BaPdS2 in Cmcm by r2SCAN+rVV10 → lattice thermal conductivity along the a axis at 300 K from the Boltzmann transport equation with r2SCAN 1.89 W/m-K, phonon thermal conductivity along b at 300 K from r²SCAN Boltzmann transport calculations 1.91 W/m-K, r2SCAN BTE lattice thermal conductivity along c at 300 K 2.91 W/m-K, thermal-conductivity-weighted median phonon mean free path at 300 K from r2SCAN BTE calculations 8.8 nm, Tr(κ_L)/3 of the isotopically pure material at 300 K (BTE, r2SCAN functional) 2.26 W/m-K, r2SCAN BTE 4ph share of heat-carrying phonon scattering at T = 300 K 17.6 %
InTi2O5 in P2/m by revTPSS → E_form -2.56 eV per atom